DFT results

With r²SCAN + spin-orbit coupling, we obtain for Ba5Sb2O2 (P4/mmm, #123) a valence-band spin-orbit splitting ΔSO of 0.52 eV, a SOC-induced valence-band spin splitting of 0.00 meV, a valence-band spin-splitting coefficient α of 0.00 eV Å, a CB spin splitting of 0.00 meV and a conduction-band spin-splitting coefficient α of 0.00 eV Å.

With r²SCAN + spin-orbit coupling, we obtain for Sr2Mg2GeSi (P-6m2) a valence-band spin-orbit splitting ΔSO of 0.12 eV, a SOC-induced valence-band spin splitting of 0.00 meV, a CB spin splitting of 0.00 meV and a conduction-band spin-splitting coefficient α of 0.05 eV Å.

Calculations on MgCdSn2P4 (I-4, #82) with r²SCAN + spin-orbit coupling yield a valence-band spin-orbit splitting ΔSO of 0.079 eV, a SOC-induced valence-band spin splitting of 0.00 meV and a CB spin splitting of 0.00 meV.

Calculations on CuCl (Pa-3, #205) with r²SCAN + spin-orbit coupling yield a valence-band spin-orbit splitting ΔSO of 0.084 eV, a SOC-induced valence-band spin splitting of 0.00 meV, a valence-band spin-splitting coefficient α of 0.00 eV Å, a CB spin splitting of 0.00 meV and a conduction-band spin-splitting coefficient α of 0.00 eV Å.

With r²SCAN + spin-orbit coupling, we obtain for AgMg2InSe4 (I-42m, #121) a valence-band spin-orbit splitting ΔSO of 0.22 eV, a SOC-induced valence-band spin splitting of 1 meV, a valence-band spin-splitting coefficient α of 0.10 eV Å and a CB spin splitting of 0.00 meV.

Calculations on CuGaTeS (I212121) with r²SCAN + spin-orbit coupling yield a valence-band spin-orbit splitting ΔSO of 0.28 eV, a SOC-induced valence-band spin splitting of 0.00 meV, a valence-band spin-splitting coefficient α of 0.12 eV Å, a CB spin splitting of 0.00 meV and a conduction-band spin-splitting coefficient α of 0.09 eV Å.

Calculations on Mg3ZnSe4 (P-43m, #215) with r²SCAN + spin-orbit coupling yield a valence-band spin-orbit splitting ΔSO of 0.37 eV, a SOC-induced valence-band spin splitting of 0.00 meV and a CB spin splitting of 0.00 meV.

With r²SCAN + spin-orbit coupling, we obtain for Ag3InAl2Se6 (I-4, #82) a valence-band spin-orbit splitting ΔSO of 0.19 eV, a SOC-induced valence-band spin splitting of 27 meV, a valence-band spin-splitting coefficient α of 0.30 eV Å and a CB spin splitting of 0.00 meV.

With r²SCAN + spin-orbit coupling, we obtain for Mg2CdZnSe4 (I-42m) a valence-band spin-orbit splitting ΔSO of 0.37 eV, a SOC-induced valence-band spin splitting of 0.00 meV and a CB spin splitting of 0.00 meV.

Calculations on TaAu3Po4 (P-43m, #215) with r²SCAN + spin-orbit coupling yield a valence-band spin-orbit splitting ΔSO of 0.99 eV, a SOC-induced valence-band spin splitting of 1 meV and a CB spin splitting of 0.00 meV.

Calculations on AgZn2GaSe4 (I-42m, #121) with r²SCAN + spin-orbit coupling yield a valence-band spin-orbit splitting ΔSO of 0.26 eV, a SOC-induced valence-band spin splitting of 5 meV, a valence-band spin-splitting coefficient α of 0.20 eV Å and a CB spin splitting of 0.00 meV.

Calculations on BaSrCdSb2 (Cmc21, #36) with r²SCAN + spin-orbit coupling yield a valence-band spin-orbit splitting ΔSO of 0.57 eV, a SOC-induced valence-band spin splitting of 0.00 meV, a valence-band spin-splitting coefficient α of 0.09 eV Å, a CB spin splitting of 0.00 meV and a conduction-band spin-splitting coefficient α of 0.18 eV Å.

Calculations on Cd2GeTe4 (I-4) with r²SCAN + spin-orbit coupling yield a valence-band spin-orbit splitting ΔSO of 0.79 eV, a SOC-induced valence-band spin splitting of 0.00 meV, a valence-band spin-splitting coefficient α of 0.30 eV Å, a CB spin splitting of 0.00 meV and a conduction-band spin-splitting coefficient α of 0.23 eV Å.

With r²SCAN + spin-orbit coupling, we obtain for half-Heusler LuNiBi (F-43m, #216) a valence-band spin-orbit splitting ΔSO of 0.43 eV, a SOC-induced valence-band spin splitting of 0.00 meV, a CB spin splitting of 22 meV and a conduction-band spin-splitting coefficient α of 0.40 eV Å.

Calculations on Cu2Ga2TeSe3 (C2, #5) with r²SCAN + spin-orbit coupling yield a valence-band spin-orbit splitting ΔSO of 0.24 eV, a SOC-induced valence-band spin splitting of 7 meV, a valence-band spin-splitting coefficient α of 0.48 eV Å, a CB spin splitting of 3 meV and a conduction-band spin-splitting coefficient α of 0.47 eV Å.

Calculations on sulvanite Cu3VS4 (P-43m, #215) with r²SCAN + spin-orbit coupling yield a valence-band spin-orbit splitting ΔSO of 0.048 eV, a SOC-induced valence-band spin splitting of 0.00 meV and a CB spin splitting of 1 meV.